First-principles data

With r2SCAN+U shifted to the HSE06 gap, we obtain for MnGaF5 (space group Immm, No. 71) a refractive index n (λ → ∞) of 1.45, an optical permittivity ε_opt of 2.11, a refractive index at a wavelength of 589 nm of 1.46, a double refraction at long wavelengths of 0.015, a Δn(589 nm) of 0.016 and an Abbe value of 78.
Calculations on Zr5Sb (space group Cmmm) with DFT-r2SCAN yield an absorptive part of the interband relative permittivity at 0.5 eV of 88, an absorptive part of the interband relative permittivity at 0.75 eV of 63, an absorptive part of the interband relative permittivity at 1 eV of 46, an absorptive part of the interband relative permittivity at 1.25 eV of 36, an absorptive part of the interband relative permittivity at 1.5 eV of 25 and an absorptive part of the interband relative permittivity at 2 eV of 18.
Calculations on Zr2PTe (space group P63/mmc, No. 194) with DFT-r2SCAN yield an occupation n_5p per Te atom of 4.4 and a DOS-weighted average of E − EF over occupied Te 5p states of -4.28 eV.
Calculations on Rb3U3SnSe8 (space group R-3m, No. 166) with r2SCAN+rVV10 yield a formation energy per atom of -1.44 eV/atom.